Calculated properties

1. TiTa2W3 [Amm2]: AM05 (remark: doubtful: it includes the strain energy of another functional's geometry) ΔHf 0.0 eV/atom
2. AgNi2VS4 [P-42m, No. 111], uniaxial strain ε = -1.2% along [110]: MACE-MPA-0 (machine-learned potential) average volume per atom 21 Å³/atom
3. In4SeS3 [Cm, No. 8], biaxial ε∥ = -0.5%, (100) plane: DFT-LDA strain energy Es 0.380 meV atom⁻¹, half-trace of the in-plane stress tensor (compression negative) -0.471 GPa
4. K5NaO2Po [P4/mmm]: r2SCAN+D3(BJ)-ATM lowest zone-center optical phonon frequency (negative if imaginary) 69.91 1/cm
5. InGaZnO4 [R3m], +2% uniaxial strain along [0001]: r²SCAN strain energy Es 2.777 meV atom⁻¹, uniaxial stress σ (positive in tension) 3.866 GPa
6. RbAuS [Cmcm, No. 63]: GGA-PBEsol θD from the mean sound velocity 119.2 K
7. TlInCl4Br2 [P1, No. 1]: SCAN+rVV10 (remark: doubtful) hole effective mass (harmonic mean over directions) 2.754 m_e
8. La4TeSe3Cl4 [Fmm2, No. 42]: HSE06+D3(BJ) (remark: doubtful: it relaxed to a cell whose proportions differ from the given one's by over 8%) ΔHf -2.3 eV/atom
9. PtAu2 [C2/m, No. 12], uniaxial strain ε = -2.4% along [100]: r²SCAN longest Au bond length in the first coordination shell 2.941 angstrom, ⟨ε⊥⟩ 1.300 %
10. Hf2PbSiO8 [Cmm2, No. 35], at the lattice parameters of Hf2SnSiO8: HSE calculated lowest direct bandgap 3.320 eV
11. Pd3AgCu2 [P4/mmm, No. 123]: GGA-PBEsol calculated bandgap energy 0.0 eV
12. BSiAsN4 [R3]: HSE calculated density 3.143 g/cm3, ⟨dNN⟩ 1.523 angstrom, unit-cell parameter a 4.689 angstrom, unit cell dimension c 14.14 angstrom, average nearest-neighbor distance at the 4-coordinate As site 1.769 angstrom
13. PdGa3 [Cmcm, No. 63]: GGA-PBEsol (remark: doubtful: it relaxed to a cell whose proportions differ from the given one's by over 8%) near-Fermi-level density of states (DOS, window half-width ≈ 0.2 eV) 0.300 states/eV per atom
14. CsK3Au2BiSb [Pm, No. 6]: HSE calculated bandgap energy 1.2 eV
15. Cs4Ca2MgZnAs4 [I-42m, No. 121]: HISS average electron effective mass 0.20 m_e
16. CuAgZnSiTe4 [I-4, No. 82]: r2SCAN+D4+SOC (remark: doubtful: the gap is so narrow that the bands may be inverted) average electron effective mass 0.07 m_e